First-principles data

A Bi_Sn center in SrIr2GaSn in Cmme (1 in 6) was studied in N12, where its density of states within about 0.4 eV of the Fermi energy equals 0.460 states/eV per atom.
A Sc_Pt[0] center (next to 1 Al, 5 Ga and 3 Sc) in Sc2Pt2Ga3Al in Cm (32-atom cell) was studied in optB88-vdW, where its density of states within about 0.4 eV of the Fermi energy equals 0.459 states/eV per atom.
BaSr2Zn in C2/m was studied in PBEsol, where its density of states within about 0.4 eV of the Fermi energy equals 1.005 states/eV per atom.
Within PBEsol, Fe substituting for Ni in CoPtNi2 in P4/mmm (12.5% Fe) is found to have a density of states within about 0.4 eV of the Fermi energy of 1.258 states/eV per atom, a spin polarisation of the electronic states near the Fermi level of -57.40 %, a total magnetization of the cell of 16.46 μB and a maximum spin magnetic moment on a single atom of 2.784 μB.
A Mo_Pt center in damiaoite (PtIn2) (1 in 8) was studied in MS-PBEl (remark: doubtful), where its density of states within about 0.4 eV of the Fermi energy equals 0.426 states/eV per atom.
Cd substituting for Sn in Ca3Ir4Sn4 in I-42m (1 in 12) was studied in HSE06, where its density of states within about 0.4 eV of the Fermi energy equals 0.393 states/eV per atom.
A Fe_Cu center in La2CuO4 (lanthanum cuprate) in Cmce (1 in 4) was studied in HSE06, where its density of states within about 0.4 eV of the Fermi energy equals 0.002 states/eV per atom, its total magnetization of the cell equals 3 μB and its maximum spin magnetic moment on a single atom equals 3.371 μB.
Within r²SCAN, Mn2FePd3Ni3 in R32 (remark: not the ground state) is found to have a density of states within about 0.4 eV of the Fermi energy of 0.700 states/eV per atom, a spin polarisation of the electronic states near the Fermi level of -55.27 %, a maximum spin magnetic moment on a single atom of 3.878 μB and a mixing enthalpy with respect to P-6m2 FePdNi and P-6m2 MnPdNi of 3.184 meV/atom.
Within r²SCAN, a Pb_Si center in La2AlSi in Pmc2_1 (1 in 8) is found to have a density of states within about 0.4 eV of the Fermi energy of 0.832 states/eV per atom.
An O_i[0] center in NbWV2S8 in P3m1 (36-atom cell) was studied in r2SCAN+rVV10, where its density of states within about 0.4 eV of the Fermi energy equals 0.237 states/eV per atom, its spin polarisation of the electronic states near the Fermi level equals -29.54 %, its total magnetization of the cell equals 8.058 μB and its maximum spin magnetic moment on a single atom equals 0.990 μB.
Within r²SCAN, a neutral Y-on-Al antisite (site 2 of 2) in YSc2RhAl3Si2 in Amm2 (36-atom cell) is found to have a density of states within about 0.4 eV of the Fermi energy of 0.379 states/eV per atom.
A neutral Nb vacancy in NbWS3Te in Pm (36-atom cell) was studied in r²SCAN, where its density of states within about 0.4 eV of the Fermi energy equals 0.434 states/eV per atom.
Within MS-B86bl, Ti5CrN6 in C2/m (remark: not the ground state) is found to have a density of states within about 0.4 eV of the Fermi energy of 0.391 states/eV per atom, a spin polarisation of the electronic states near the Fermi level of 0.97 % and a maximum spin magnetic moment on a single atom of 2.353 μB.
CrIrGa2 in Fm-3m was studied in r2SCAN+rVV10, where its density of states within about 0.4 eV of the Fermi energy equals 0.371 states/eV per atom, its spin polarisation of the electronic states near the Fermi level equals 56.34 % and its maximum spin magnetic moment on a single atom equals 3.374 μB.
A V_P[0] center in Ba2ScP2 in C2/c (30-atom cell) was studied in r²SCAN, where its density of states within about 0.4 eV of the Fermi energy equals 0.688 states/eV per atom.
Within WC, a Mg_Ca center in Ca2LaIn9 in P4/mmm (1 in 4) is found to have a density of states within about 0.4 eV of the Fermi energy of 0.494 states/eV per atom.